Calculated properties

Cs2MgTe2 in Ibam was studied in r2SCAN+rVV10, where its energy separation ΔE to the next valence band equals 0.14 eV.

K2Na2Sb2F10·3H2O in Cmcm was studied in r2SCAN meta-GGA, where its energy separation ΔE to the next valence band equals 0.00 eV.

Within r2SCAN+rVV10, BaGeS2 in P2_1/c is found to have an energy separation ΔE to the next valence band of 0.03 eV.

Within r2SCAN meta-GGA, Ba3SrBi2O9 in P-3m1 is found to have an energy separation ΔE to the next valence band of 0.00 eV.

Within r2SCAN meta-GGA, CsLiTiF6 in Pbcn is found to have an energy separation ΔE to the next valence band of 0.00 eV.

Within r2SCAN meta-GGA, La2O2(O2) in Amm2 is found to have an energy separation ΔE to the next valence band of 0.63 eV.

ordered ZnSe0.75S0.25 in R3m was studied in r2SCAN meta-GGA, where its energy separation ΔE to the next valence band equals 0.00 eV.

Within r2SCAN meta-GGA, Li2Ba2UO6 in R-3m is found to have an energy separation ΔE to the next valence band of 0.00 eV.

Ba5In4Te4S7 in Imm2 was studied in r2SCAN+rVV10, where its energy separation ΔE to the next valence band equals 0.29 eV.

Within r2SCAN meta-GGA, Ca5Al2Ge2N8 in Pbcn is found to have an energy separation ΔE to the next valence band of 0.00 eV.

Li4GeS4 in Pnma was studied in r2SCAN meta-GGA, where its energy separation ΔE to the next valence band equals 0.00 eV.

TlInSiS4 in Pnma was studied in r2SCAN+rVV10, where its energy separation ΔE to the next valence band equals 0.00 eV.

Ag5Br4F in R3m was studied in r2SCAN+rVV10, where its energy separation ΔE to the next valence band equals 0.00 eV.

Within r2SCAN meta-GGA, perovskite strontium tantalum oxynitride in I4/mcm is found to have an energy separation ΔE to the next valence band of 0.31 eV.

C17H18O3S in P-1 was studied in r2SCAN+rVV10, where its energy separation ΔE to the next valence band equals 0.00 eV.

Within r2SCAN meta-GGA, Li2BaS2 in I4/mmm is found to have an energy separation ΔE to the next valence band of 0.22 eV.

ordered Ge0.25Si0.75O2 in P3_221 was studied in r2SCAN meta-GGA, where its energy separation ΔE to the next valence band equals 0.00 eV.

Within r2SCAN+rVV10, Tl2Ca2USe6 in C2/m is found to have an energy separation ΔE to the next valence band of 0.11 eV.

CuAl5S8 thiospinel was studied in r2SCAN meta-GGA, where its energy separation ΔE to the next valence band equals 0.00 eV.

Ba2MgPoO6 in Fm-3m was studied in r2SCAN meta-GGA, where its energy separation ΔE to the next valence band equals 0.00 eV.

Within r2SCAN+rVV10, ordered Cs0.5Rb0.5Cl3 in P2/m is found to have an energy separation ΔE to the next valence band of 0.01 eV.

Within r2SCAN+rVV10, C16H15FN2Pd in C2/c is found to have an energy separation ΔE to the next valence band of 0.00 eV.

Bi3CoO7 in Ama2 was studied in r2SCAN+U, where its energy separation ΔE to the next valence band equals 0.00 eV.

BaSnV2O8 in C2/m was studied in r2SCAN meta-GGA, where its energy separation ΔE to the next valence band equals 0.09 eV.

Within r2SCAN meta-GGA, Y2CS in R-3m is found to have an energy separation ΔE to the next valence band of 0.00 eV.

C12H2F8N2S4 in P2_1/c was studied in r2SCAN+rVV10, where its energy separation ΔE to the next valence band equals 0.00 eV.

NbPS6 in I41/acd was studied in r2SCAN+rVV10, where its energy separation ΔE to the next valence band equals 0.10 eV.

silver tetrachloropalladate(II) in Cmce was studied in r2SCAN meta-GGA, where its energy separation ΔE to the next valence band equals 0.15 eV.

Within r2SCAN+rVV10, (H3O)Cl in R3m is found to have an energy separation ΔE to the next valence band of 0.42 eV.

Within r2SCAN+rVV10, Pb2CdSnCl8 in P2/m is found to have an energy separation ΔE to the next valence band of 0.84 eV.

Within r2SCAN meta-GGA, WTeO6 in P2_1/c is found to have an energy separation ΔE to the next valence band of 0.00 eV.

LiTaFeGe in F-43m was studied in r2SCAN meta-GGA, where its energy separation ΔE to the next valence band equals 0.00 eV.